Computed values

1. tetragonal SrTiO3, substitutional osmium on the titanium site, charge +2, spin 1, about C1 symmetry: PBEsol on HSE06 geometries (remark: some of the distortion may be the host's own) net unpaired spin on all oxygen atoms combined 0.80 electrons, net unpaired spin on all osmium atoms combined 1.04 electrons, net unpaired spin on all strontium atoms combined 0.03 electrons, net unpaired spin on all titanium atoms combined 0.13 electrons
2. monoclinic ZrO2, titanium–yttrium defect pair (Ti(Zr)–Y(Zr)), charge 0, spin 1/2, about C1 symmetry: r2SCAN on HSE06 geometries (remark: a lower, rearranged state exists) net unpaired spin on all oxygen atoms combined 1.05 electrons, net unpaired spin on all titanium atoms combined -0.02 electrons, net unpaired spin on all yttrium atoms combined 0.00 electrons, net unpaired spin on all zirconium atoms combined -0.03 electrons
3. wurtzite ZnO [P63mc], Pb on Zn's site, charge +1, spin 1/2, about C3v symmetry: HSE06 net unpaired spin on all oxygen atoms combined 0.76 electrons, net unpaired spin on all lead atoms combined 0.22 electrons, net unpaired spin on all zinc atoms combined 0.02 electrons